First-principles data

rhombohedral tantalum tungsten sulfide (Ta3WS6) [#146], uniaxial [11-20] strain of +1.6%
functional: r2SCAN
density of states within about 0.2 eV of the Fermi level: 0.509 states/eV per atom
energy relative to the unstrained cell: -1.262 meV/atom
uniaxial stress, positive in tension: -0.706 GPa

AuSnBi [Fddd]
functional: SG4
density of states within about 0.4 eV of the Fermi level: 0.412 states/eV per atom

C31H19N3 [Cc], at 3 GPa
functional: HSE06+D3(BJ)
computed smallest direct gap: 2.894 eV
hole mass (harmonic mean over directions): 2.194 m_e

orthorhombic intermetallic Co2Ni2Cu3 [#44], uniaxial [001] strain of -1.5%
functional: HSE06
computed band gap: 0.0 eV